With a dielectric-dependent hybrid+SOC, we obtain for the β-Ga<sub>0.75</sub>Al<sub>1.25</sub>O<sub>3</sub>/β-Ga<sub>2</sub>O<sub>3</sub> heterojunction on β-Al<sub>0.5</sub>Ga<sub>1.5</sub>O<sub>3</sub>(010) an electron barrier from the first layer into the second of -1.33 eV, a calculated first layer's gap of 6.53 eV and a calculated second layer's gap of 5.16 eV. With r²SCAN+rVV10 with HSE06 band edges, we obtain for F-43m InAs(110) on F-43m SiGe(110) a valence offset (film less substrate) of -0.658 eV and a conduction offset (film less substrate) of -1.37 eV. With r²SCAN+rVV10, we obtain for TiAl(101) on SrF2(111) (fluorite structure) (remark: this method failed a lab check: a work of adhesion's change between two substrates) a work of separation of 0.680 J/m², a work of adhesion (at most twice the metal's surface energy) of 0.684 J/m² and a contact angle of 132 degrees. Calculations on cubic CsPbBr<sub>3</sub>(110) covered by cubic InSb(110) with r²SCAN+rVV10 yield a work of separation of 0.369 J/m², a shortest distance across of 2.81 Å and an interface dipole of 0.272 eV. With r²SCAN+rVV10 with HSE06 band edges, we obtain for the orthorhombic RuSb<sub>2</sub>(110)/orthorhombic Si<sub>2</sub>N<sub>2</sub>O(010) heterojunction a valence offset (film less substrate) of 1.88 eV and a conduction offset (film less substrate) of -4.25 eV. With r²SCAN+rVV10, we obtain for L-Mg<sub>2</sub>NF(001) covered by hexagonal Ti(0001), fit 3 a shortest distance across of 2.03 Å and an interface dipole of 2.50 eV. Calculations on tetragonal PbClF(001) covered by tetragonal AlInP<sub>2</sub>(001) [zincblende (100)] with r²SCAN+rVV10 yield a work of separation of 0.587 J/m², a shortest distance across of 2.85 Å and an interface dipole of -0.191 eV. Calculations on Fdd2 Ba3P4(010) on Pmc21 InGaN2(100) [wurtzite (11-20)], fit 2 with r²SCAN+rVV10 with HSE06 band edges yield a valence offset (film less substrate) of 0.978 eV and a conduction offset (film less substrate) of 0.454 eV. Calculations on Fm-3m Cu(100) on C2/m Ca3V2O8(11-2) with r²SCAN+rVV10 with HSE06 band edges (remark: this method failed a lab check: a barrier's change between two metals on one substrate) yield an electron barrier of 0.752 eV and a hole barrier of 4.25 eV. With r²SCAN+rVV10 with HSE06 band edges, we obtain for R3m MoS2(0001) on F-43m InP(111)B a valence offset (film less substrate) of 0.621 eV and a conduction offset (film less substrate) of 0.650 eV. With r²SCAN+rVV10 with HSE06 band edges, we obtain for the orthorhombic Ni<sub>2</sub>Ge(001)/γ-Sr<sub>2</sub>GeSe<sub>4</sub>(010) interface (remark: this method failed a lab check: a barrier's change between two metals on one substrate) an electron barrier of 0.860 eV and a hole barrier of 1.77 eV. Calculations on the tetragonal ZrO<sub>2</sub>(001)/tetragonal Rb<sub>2</sub>HgO<sub>2</sub>(001) heterojunction with r²SCAN+rVV10 with HSE06 band edges yield a valence offset (film less substrate) of -4.53 eV and a conduction offset (film less substrate) of -2.24 eV. With HSE06+SOC, we obtain for the Al<sub>0.3125</sub>Ga<sub>0.6875</sub>P<sub>0.6875</sub>Sb<sub>0.3125</sub>/Ge heterojunction on Ge(110) a hole barrier from the first layer into the second of -0.551 eV, a calculated first layer's gap of 1.50 eV and a calculated second layer's gap of 0.716 eV. Calculations on fcc Au(111) covered by hexagonal Hf<sub>3</sub>Al<sub>3</sub>C<sub>5</sub>(0001) with r²SCAN+rVV10 yield a work of separation of 3.10 J/m², a shortest distance across of 2.45 Å and a contact potential of -2.35 eV. Calculations on Ta<sub>5</sub>Si<sub>3</sub>N (space group #193) with DFT (r2SCAN) yield a net magnetic moment of 0.00 μB per atom. With r²SCAN+rVV10, we obtain for fcc Cu(111) covered by cubic PtSn<sub>2</sub>(111), fit 2 a work of separation of 1.94 J/m², a shortest distance across of 2.63 Å and a contact potential of -0.639 eV. With r²SCAN+rVV10 with HSE06 band edges, we obtain for the Ruddlesden-Popper Ba<sub>2</sub>ZrS<sub>4</sub>(001)/cubic ZnSe(100) heterojunction a valence offset (film less substrate) of -0.944 eV and a conduction offset (film less substrate) of -1.92 eV. With DFT (r2SCAN), we obtain for La<sub>2</sub>NiGaSi<sub>2</sub> (space group #44) a volume of 21.5 Å³ per atom. With r²SCAN+rVV10, we obtain for Fm-3m Pt(111) on Fddd TiSi2(001) a work of separation of 5.19 J/m², a shortest distance across of 2.34 Å and a contact potential of 2.25 eV. Calculations on the fcc Pt(100)/orthorhombic Sb<sub>2</sub>S<sub>3</sub>(100) interface, fit 2 with r²SCAN+rVV10 with HSE06 band edges (remark: this method failed a lab check: a barrier's change between two metals on one substrate) yield an electron barrier of 1.30 eV and a hole barrier of 0.486 eV. Measurements on Pt on Sb2S3 find a Schottky barrier for electrons of 0.59 eV (n-type, chemically deposited polycrystalline film, measured at 1 MHz). With DFT (r2SCAN), we obtain for Mn<sub>3</sub>Co<sub>4</sub>Al (space group #229) a largest atomic moment of 2.97 μB, a magnetisation of 1.55 T, a size of the spin polarisation at Fermi level of 89 % and a lead of parallel spins over the best other order of 65 meV per magnetic atom. With DFT (r2SCAN), we obtain for a ZrN/CdTe(110) Schottky contact an interface energy of 1.34 J/m². With r²SCAN+rVV10, we obtain for a bilayer with BN on top of PtSe<sub>2</sub> a binding energy of 15.5 meV/Å², a spacing of 3.49 Å and an interface dipole of -0.198 eV. With r²SCAN+rVV10 with HSE06 band edges, we obtain for Pa-3 PdAs2(100) on P-4m2 CdZnTe2(100) [zincblende (110)] (remark: this method failed a lab check: a barrier's change between two metals on one substrate) an electron barrier of 0.787 eV and a hole barrier of 0.742 eV. With r²SCAN+rVV10, we obtain for cubic BaS(100) covered by tetragonal Ni<sub>3</sub>P(110) (remark: this method failed a lab check: work of separation) a work of separation of 0.953 J/m². With r²SCAN+rVV10, we obtain for Ti(10-10)/1L phosphorene (remark: the sheet didn't stay whole) a unrelaxed work of separation of 6.74 J/m², a spacing of 1.44 Å, a work function of the contact of 3.86 eV and a change of vacuum level on adding the sheet of 0.946 eV. With r²SCAN+rVV10, we obtain for cubic ScAl<sub>3</sub>(110) covered by anti-ThCr2Si2-type Gd<sub>2</sub>BiO<sub>2</sub>(101) a work of separation of 1.41 J/m², a shortest distance across of 1.87 Å and a contact potential of 0.462 eV. With r²SCAN+rVV10, we obtain for fcc Cu(111) covered by orthorhombic Ta<sub>5</sub>B<sub>6</sub>(010), fit 2 a shortest distance across of 2.02 Å. Calculations on Pnma SrCO3(001) on Pn-3m Cu2O(111) with r²SCAN+rVV10 yield a work of separation of 0.922 J/m², a shortest distance across of 1.89 Å and an interface dipole of -2.81 eV. Calculations on tetragonal TiAl(001) covered by bcc W(100), fit 2 with r²SCAN+rVV10 yield a work of separation of 5.47 J/m², a shortest distance across of 2.60 Å and a contact potential of -0.228 eV. With r²SCAN+rVV10 with HSE06 band edges, we obtain for the chalcopyrite CuBS<sub>2</sub>(110)/hexagonal K<sub>3</sub>As(10-11) heterojunction a valence offset (film less substrate) of -1.50 eV and a conduction offset (film less substrate) of 0.506 eV. With r²SCAN+rVV10, we obtain for cubic GaAs(110) covered by β-PbF<sub>2</sub>(110) a work of separation of 0.854 J/m², a shortest distance across of 1.91 Å and an interface dipole of -1.43 eV.